Simulation summary

When the CuAlSe₂ (110)/cubic GaN (110) interface is calculated with r2SCAN+rVV10 with HSE06 band edges, the VBO (CuAlSe₂ − GaN) is 1.37 eV and the CBO (CuAlSe₂ − GaN) is 0.672 eV.
When the MoO₃ (100)/Cu₂SiSe₃ (010) interface is calculated with r2SCAN+rVV10 with HSE06 band edges, the VBO (MoO₃ − Cu₂SiSe₃) is -2.49 eV and the CBO (MoO₃ − Cu₂SiSe₃) is -0.699 eV.
When the LaOF (100)/BaSnO₃ (100) interface, coincidence cell 4 is calculated with r2SCAN+rVV10 with HSE06 band edges, the VBO (LaOF − BaSnO₃) is -0.180 eV and the CBO (LaOF − BaSnO₃) is 3.63 eV.
When F-43m InP(100) on Fd-3m Si(100) is calculated with r2SCAN+rVV10 with HSE06 band edges, the VBO (InP − Si) is -0.417 eV and the CBO (InP − Si) is -0.151 eV. When the interface of Si with InP is measured, the valence band offset is 0.57 eV (Si's edge is the higher, (110) face, amorphous Si on InP(110), photoemission) and the conduction band offset is 0.41 eV (in size, (110) face, amorphous Si overlayer, photoemission).
We ran r2SCAN+rVV10 with HSE06 band edges on the SrIn₂P₂ (0001)/cubic ZrO₂ (111) interface and found that its VBO (SrIn₂P₂ − ZrO₂) is 3.63 eV and its CBO (SrIn₂P₂ − ZrO₂) is -0.366 eV.
When F-43m InAs(110) on P21/m ZrS3(001) is calculated with r2SCAN+rVV10 with HSE06 band edges, the VBO (InAs − ZrS₃) is 0.668 eV and the CBO (InAs − ZrS₃) is -1.01 eV.
We ran r2SCAN+rVV10 with HSE06 band edges on the Sm₂O₂S (0001)/monoclinic BiVO₄ (111̄) interface (remark: 4f levels left out) and found that its VBO (Sm₂O₂S − BiVO₄) is 0.617 eV and its CBO (Sm₂O₂S − BiVO₄) is 1.41 eV.
When the NaHoS₂ (101̄4)/RbF (100) interface is calculated with r2SCAN+rVV10 with HSE06 band edges (remark: 4f levels left out), the VBO (NaHoS₂ − RbF) is 4.52 eV and the CBO (NaHoS₂ − RbF) is -0.110 eV.
We ran r2SCAN+rVV10 with HSE06 band edges on the SmSF (001)/LaSF (001) interface (remark: 4f levels left out) and found that its VBO (SmSF − LaSF) is 0.368 eV and its CBO (SmSF − LaSF) is 0.0527 eV.
We ran r2SCAN+rVV10 with HSE06 band edges on R-3 ZnSnF6(01-12) on Cmc21 Ge2ON2(110) and found that its VBO (ZnSnF₆ − Ge₂ON₂) is -2.37 eV and its CBO (ZnSnF₆ − Ge₂ON₂) is -0.504 eV.
When the Ge₂Sb₂Te₅ (0001)/In₂Si₂O₇ (010) interface is calculated with r2SCAN+rVV10 with HSE06 band edges, the VBO (Ge₂Sb₂Te₅ − In₂Si₂O₇) is 2.38 eV and the CBO (Ge₂Sb₂Te₅ − In₂Si₂O₇) is -2.06 eV.
When the Ca₄Bi₂O (001)/SrTe (100) interface is calculated with r2SCAN+rVV10 with HSE06 band edges, the VBO (Ca₄Bi₂O − SrTe) is 1.38 eV and the CBO (Ca₄Bi₂O − SrTe) is 0.109 eV.
We ran r2SCAN+rVV10 with HSE06 band edges on the LiCoO₂ (101̄4)/orthorhombic BaTiO₃ (100) interface and found that its VBO (LiCoO₂ − BaTiO₃) is 0.821 eV and its CBO (LiCoO₂ − BaTiO₃) is 1.56 eV.
We ran r2SCAN+rVV10 with HSE06 band edges on I4/mmm BaO2(001) on Fm-3m BaO(100) and found that its VBO (BaO₂ − BaO) is -0.644 eV and its CBO (BaO₂ − BaO) is -0.0143 eV.
We ran r2SCAN+rVV10 with HSE06 band edges on the ZnTe (110)/ScNiBi (110) interface and found that its VBO (ZnTe − ScNiBi) is -1.55 eV and its CBO (ZnTe − ScNiBi) is 0.277 eV.
When Pnma LaAsTe(101) on F-43m ZnTe(100) is calculated with r2SCAN+rVV10 with HSE06 band edges, the VBO (LaAsTe − ZnTe) is 0.00879 eV and the CBO (LaAsTe − ZnTe) is -1.57 eV.
When the SrTa₂O₆ (100)/NdRhO₃ (001) interface is calculated with r2SCAN+rVV10 with HSE06 band edges (remark: 4f levels left out), the VBO (SrTa₂O₆ − NdRhO₃) is -1.99 eV and the CBO (SrTa₂O₆ − NdRhO₃) is 0.553 eV.
We ran r2SCAN+rVV10 with HSE06 band edges on the TiS₂ (0001)/Ge (111) interface and found that its VBO (TiS₂ − Ge) is -0.138 eV and its CBO (TiS₂ − Ge) is -0.194 eV.
We ran r2SCAN+rVV10 with HSE06 band edges on the ScNbO₄ (010)/ZnO (101̄0) interface and found that its VBO (ScNbO₄ − ZnO) is -1.13 eV and its CBO (ScNbO₄ − ZnO) is 1.49 eV.
We ran r2SCAN+rVV10 with HSE06 band edges on the hexagonal MoTe₂ (0001)/AlInAs₂ (100) [zincblende (110)] interface, coincidence cell 2 and found that its VBO (MoTe₂ − AlInAs₂) is 0.201 eV and its CBO (MoTe₂ − AlInAs₂) is 0.0112 eV.
When Cmcm InI(001) on P63/mmc BN(0001) is calculated with r2SCAN+rVV10 with HSE06 band edges, the VBO (InI − BN) is 1.92 eV and the CBO (InI − BN) is -2.18 eV.
We ran r2SCAN+rVV10 with HSE06 band edges on the TeO₃ (101̄1)/HgCdO₂ (111̄) interface and found that its VBO (TeO₃ − HgCdO₂) is -2.09 eV and its CBO (TeO₃ − HgCdO₂) is -0.794 eV.
When the PbTe (100)/BaS (100) interface is calculated with r2SCAN+rVV10 with HSE06 band edges, the VBO (PbTe − BaS) is 1.83 eV and the CBO (PbTe − BaS) is -0.851 eV.
When the InN (112̄0)/Bi₂O₂Se (101) interface is calculated with r2SCAN+rVV10 with HSE06 band edges, the VBO (InN − Bi₂O₂Se) is -0.357 eV and the CBO (InN − Bi₂O₂Se) is -0.621 eV.